First-principles data

tetragonal potassium copper cobalt sulfide K2Cu4Co2S5 [I4/mmm, no. 139] (double counting: fixed, bands: r2scan, kelvin: 600) was studied in r2SCAN+DMFT at 600 K with a fixed double counting, paramagnetic, where its computed paramagnetic-phase band gap from dynamical mean-field theory equals 0.0 eV, its mass enhancement m*/m from DFT+DMFT equals 1.30, its Sommerfeld coefficient γ per formula unit from DMFT equals 20.4 mJ/(mol K²), its largest long-time local moment (z component, paramagnetic DMFT) equals 0.31 Bohr magnetons and its largest single-axis instantaneous local moment from dynamical mean-field theory equals 1.45 Bohr magnetons. orthorhombic lanthanum iron phosphide LaFe5P3 [Cmcm, no. 63] (j: 1.0, double counting: fixed, bands: r2scan, kelvin: 600) was studied in r2SCAN+DMFT at 600 K with J = 1 eV and a fixed double counting, paramagnetic, where its computed paramagnetic-phase band gap from dynamical mean-field theory equals 0.0 eV, its largest long-time local moment (z component, paramagnetic DMFT) equals 1.41 Bohr magnetons and its largest single-axis instantaneous local moment from dynamical mean-field theory equals 2.17 Bohr magnetons.